Computed values

Within r2SCAN+rVV10, the reaction Ge-Ge + H2O → Ge-OH + H-Ge of one molecule with one Ge-Ge bond in vitreous GeSe (at one 2.56 Å bond picked as typical, with the attacked Ge bonded to 1 Se and 2 Ge, and the leaving Ge to 1 Se and 3 Ge at angles of 98°, 128° and 132° to the bond, in the product) (remark: a learned potential made the glass; the attacked bond doesn't fully break) is found to have a net charge on the attacked Ge by Bader partitioning of 0.86 e, a net Bader charge on the departing Ge of 0.56 e, a partial charge (Bader) on the molecule's O of -1.26 e and a Bader charge of the transferred hydrogen of -0.31 e.

Within r2SCAN+rVV10, the reaction Ge-O + NH3 → Ge-NH2 + H-O of one molecule with one Ge-O bond in amorphous GeO2 (at one 1.76 Å bond picked as typical, with the attacked Ge bonded to O at 1.76, O at 1.76, O at 1.76 and O at 1.77 Å, and the leaving O to 2 Ge at an angle of 126° to the bond, at the transition state) (remark: a learned potential made the glass; the highest of 2 saddles; a higher saddle may lie on the way) is found to have a net charge on the attacked Ge by Bader partitioning of 2.38 e, a net Bader charge on the departing O of -1.24 e, a partial charge (Bader) on the molecule's N of -1.36 e and a Bader charge of the transferred hydrogen of 0.58 e.